Calculated properties

Crystal & Space group & Theory & E$_{f}$ [eV atom⁻¹] \\
\hline
Zn$_{3}$BeTe$_{4}$ & R3m, rhombohedral & r2SCAN & -0.52 \\